First-principles data

Calculations on the recoil ejection of Ru from the surface of O/Ru(0001) at a coverage of 7.9 atoms/nm² (kick along the outward normal to the Ru atom, which has 9 Ru-Ru and 2 Ru-O bonds to the surface and lies 1.16 Å below the highest atom, 0.76 nm² cell at 0 K) with r2SCAN molecular dynamics (remark: this method missed its lab check on differences between elements' cohesive energies; it probably has to squeeze past another atom; from the kinematics of one elastic head-on hit from behind, so not a sputtering threshold) yield a lowest helium ion kinetic energy that can impart the threshold recoil of 74.4 eV, a lowest neon ion kinetic energy that can impart the threshold recoil of 19.7 eV, a lowest argon ion kinetic energy that can impart the threshold recoil of 13.4 eV, a lowest krypton ion kinetic energy that can impart the threshold recoil of 11.0 eV, a lowest xenon ion kinetic energy that can impart the threshold recoil of 11.1 eV and an electron beam energy at the knock-on threshold of 369 keV.

With r2SCAN molecular dynamics, we obtain for the recoil ejection of F from the surface of F/W(110) at a coverage of 28.3 atoms/nm² (kick along the outward normal to the F atom, which has 1 F-W bond to the surface and is outermost, 0.85 nm² cell at 0 K) (remark: this method missed its lab check on differences between elements' cohesive energies; from the kinematics of one elastic head-on hit from behind, so not a sputtering threshold) a lowest helium ion kinetic energy that can impart the threshold recoil of 11.5 eV, a lowest neon ion kinetic energy that can impart the threshold recoil of 6.60 eV, a lowest argon ion kinetic energy that can impart the threshold recoil of 7.55 eV, a lowest krypton ion kinetic energy that can impart the threshold recoil of 10.9 eV, a lowest xenon ion kinetic energy that can impart the threshold recoil of 14.9 eV and an electron beam energy at the knock-on threshold of 54.2 keV.

Calculations on the recoil ejection of H from the surface of H-terminated Ge(110) (one H per surface Ge atom) (kick along the outward normal to the H atom, which has 1 H-Ge bond to the surface and is outermost, 1.36 nm² cell at 0 K) with r2SCAN molecular dynamics (remark: this method missed its lab check on differences between elements' cohesive energies; from the kinematics of one elastic head-on hit from behind, so not a sputtering threshold) yield a lowest helium ion kinetic energy that can impart the threshold recoil of 5.11 eV, a lowest neon ion kinetic energy that can impart the threshold recoil of 18.1 eV, a lowest argon ion kinetic energy that can impart the threshold recoil of 34.2 eV, a lowest krypton ion kinetic energy that can impart the threshold recoil of 70.0 eV, a lowest xenon ion kinetic energy that can impart the threshold recoil of 109 eV and an electron beam energy at the knock-on threshold of 1.51 keV.